Task: estimate the DFT-r2SCAN result for Sn2PbGe8Si3 [Cm] (remark: doubtful: it includes the strain energy of another functional's geometry).
Answer: ΔH_mix relative to Sn3Ge8Si3 (Cm) and Pb3Ge8Si3 (Cm) 2.695 meV per atom